(101) surface of α-cristobalite SiO$_{2}$ with 4.9 Q³ silanols/nm², band of the O-H stretch of weakly hydrogen-bonded OH bonded to Si (the higher in wavenumber of 2 such; one mode per cell) at the reacting site before the step O-HfI3* + NH3 → O-HfI2(NH2)* + HI (earlier: HfI4 binds at O-H and loses I as HI), in-plane cell area of 1.6 nm² / rev-vdW-DF2 (remark: not checked against measurements) / infrared intensity (per cell, field normal to the surface): 1.7 km/mol
clean Mo(110) surface, band of the bend of SiH bonded to three Mo (the lower in wavenumber of 2 such; one mode per cell) at the reacting site before the step Cl* + SiH3* → SiH3Cl (earlier: SiH3Cl dissociates at its bond to Cl), in-plane cell area of 1.1 nm² / PBEsol (remark: not checked against measurements) / infrared intensity (per cell, field normal to the surface): 3.0 km/mol